{"compound": "TiSi2 (titanium disilicide)", "space_group": "P6222", "system": "C40 structure, in shear on (11-21) along [-12-1-3], other stresses relaxed", "method": "r2SCAN", "remark": "this method missed its lab check", "theoretical shear strength at the first true-stress peak [GPa]": 16.5, "ideal-strength-to-shear-modulus ratio": 0.133}
{"compound": "B1 magnesia", "system": "Ga_Mg–Ti_Mg center, charge 0, spin 1/2, about C2v symmetry, nucleus: O with 5 Mg at 2.09 to 2.13 Å and 1 Ti at 2.34 Å, 2.34 Å from the atom with the most spin, mean of 2 alike", "method": "HSE06", "remark": "this charge is never the stable one", "¹⁷O A_iso [MHz]": 0.46, "¹⁷O dipolar hyperfine coupling T (A∥ = a_iso + 2T) [MHz]": -0.59, "¹⁷O quadrupole coupling constant [MHz]": -0.79, "nuclear quadrupole coupling asymmetry η": 0.37, "N↑ − N↓ in the atom's Voronoi cell [electrons]": 0.006, "local p-channel spin population (PAW-sphere projection) [electrons]": -0.001}
{"compound": "Ni2Al3", "space_group": "P-3m1", "system": "freestanding NW (wire axis ∥ [2-1-10], D = 1.15 nm), 31 atoms per repeat, as Al19Ni12", "method": "RPBE on rescaled r2SCAN geometries", "density of states at the Fermi level [states/(eV atom)]": 0.308}
{"compound": "layered hexagonal polymorph of AlN (kept unbuckled) containing 2.08% calcium in its cation sublattice and 2.08% oxygen in its anion sublattice", "system": "stress-free, one quasi-random Al47CaN47O cell", "method": "r2SCAN+rVV10", "effective coordination number (ECN) of Al": 4.6, "average first-shell bond length of Al [Å]": 1.945, "effective coordination number (ECN) of Ca": 5.0, "average first-shell bond length of Ca [Å]": 2.187, "effective coordination number (ECN) of N": 4.6, "average first-shell bond length of N [Å]": 1.947}
{"compound": "c-silicon", "system": "Au_Si–Cr_i center, charge 0, spin 3/2, about C3v symmetry, nucleus: Si with 4 Si at 2.32 to 2.42 Å and 1 Cr at 2.51 Å, 2.51 Å from the atom with the most spin, mean of 3 alike", "method": "r2SCAN on HSE06 geometries", "remark": "may be spin-contaminated; sensitive to the k-mesh; the isotropic part lacks core polarization", "²⁹Si isotropic hyperfine coupling constant [MHz]": 9.35, "A_dip(²⁹Si) (A∥ = A_iso + 2A_dip) [MHz]": 1.57}
{"compound": "Mn_Mo at the coincidence interface of tetragonal MoSi2(110) with α-quartz SiO2(0001) terminated by O", "system": "most stable site, one solute atom per 1.59 nm², matched at 9:7 surface cells, rotated by 19°, SiO2 strained by 4.4% and 4%", "method": "r2SCAN", "remark": "an idealized interface, with no sites tried inside the SiO2; the partner has distorted", "shortest Mn-Si distance from the solute [Å]": 2.51, "shortest Mn-O distance from the solute [Å]": 2.61, "shortest Mn-Mo distance from the solute [Å]": 2.69, "net atomic charge of the Mn solute (Bader) [e]": 0.65, "Hirshfeld-partitioned magnetic moment of solute Mn [μ_B]": 3.57, "Voronoi volume of the Mn solute [Å3]": 16.7}
{"compound": "pristine GaAs (110) facet", "system": "Ga atom (bonded to 3 C, and to As of the surface) of intact adsorbed GaEt3, coverage 0.74 per nm²", "method": "r2SCAN on r2SCAN+rVV10 geometries", "remark": "at best metastable, as a reacted form is lower", "initial-state Bader charge of Ga (no core hole) [e]": 1.16, "final-state Bader charge of Ga, including the core-hole charge [e]": 1.32, "increase in the adsorbate's Bader electron population with the core hole (an overestimate of the charge transfer)": 0.39}
{"compound": "O-site N in amorphous In-Ga mixed oxide ([In]:[Ga] = 1:5)", "system": "mean over sites, Fermi level at the conduction band minimum, against ½N2 and ½O2", "method": "DD-PBE0", "remark": "a learned potential made the glass; not checked against measurements, and a related check on crystals missed; a single hole may be bound too weakly", "E_f (q = 0) [eV]": 4.58}
{"compound": "amorphous Ga-Zn oxide (Ga:Zn = 1:2)", "system": "Zn atom (bonded to 4 O; 3.74 Å from the defect) at an O vacancy holding one H (charge +1; as H on metal; the missing O was bonded to 2 Ga and 1 Zn; nearest metals Zn at 1.9 Å, Ga at 2.0 Å, Ga at 2.4 Å, Zn at 3.2 Å and Ga at 3.3 Å)", "method": "LAK on r2SCAN geometries", "remark": "such values missed their lab check; a learned potential made the glass", "C_Q(⁶⁷Zn) [MHz]": 32.2}
{"compound": "zinc-blende ZnSe", "space_group": "F-43m", "system": "interstitial H, net spin 1 μB at charge 0 and 0 μB at charge -1", "method": "DD-r2SCAN", "remark": "one charge is never the lowest (negative U)", "ΔQ in the one-dimensional configuration coordinate diagram (0/-1) [amu^½ Å]": 8.03, "largest single-atom relaxation between charge states 0 and -1 [Å]": 0.61}
{"compound": "hydroxylated α-Al2O3(0001) with 15.3 bridging OH per nm²", "system": "reaction O-H* + SiH3Me → O-SiH2Me* + H2 (first ligand exchange), 1.37 nm² cell", "method": "transition-state theory on HSE06-D3(BJ)//r2SCAN+rVV10", "remark": "r2SCAN+rVV10 missed its lab check on barriers; a higher saddle may lie on the way", "log10 of the pseudo-first-order rate constant (s⁻¹) for reaction of a free site with the gas at 1 Torr and 100 °C": -9.6, "log10 of the pseudo-first-order rate constant (s⁻¹) for reaction of a free site with the gas at 1 Torr and 200 °C": -7.4, "log10 of the pseudo-first-order rate constant (s⁻¹) for reaction of a free site with the gas at 1 Torr and 300 °C": -6.0, "log10 of the pseudo-first-order rate constant (s⁻¹) for reaction of a free site with the gas at 1 Torr and 400 °C": -4.9, "decadic logarithm of the unimolecular rate constant (s⁻¹) for reaction of the adsorbed complex at 100 °C": -4.5, "decadic logarithm of the unimolecular rate constant (s⁻¹) for reaction of the adsorbed complex at 200 °C": -1.2}
{"compound": "InGaZnO4 (IGZO)", "space_group": "P2/m", "system": "Al_Zn–Li_Zn center, Ga and Zn ordered in rows, charge +1, spin 1/2, about C1 symmetry, nucleus: Ga with 4 O at 1.84 to 1.89 Å, 2.63 Å from the atom with the most spin", "method": "DD-PBE0 on HSE06 geometries", "remark": "the isotropic part lacks core polarization", "A_iso(⁶⁹Ga) [MHz]": -41.8, "Ga-69 dipolar hyperfine constant A_dip (A∥ = A_iso + 2A_dip) [MHz]": -0.65}